Simulation summary

P42/nmc ZrO2(001) on P41212 SiO2(001)
functional: r²SCAN+rVV10 with HSE06 band edges
hole barrier from the film into the substrate: 0.66 eV
electron barrier from the substrate into the film: -1.20 eV

cubic YN(100) covered by antiperovskite K3OI(100)
functional: r²SCAN+rVV10 with HSE06 band edges
hole barrier from the film into the substrate: -1.56 eV
electron barrier from the substrate into the film: -0.27 eV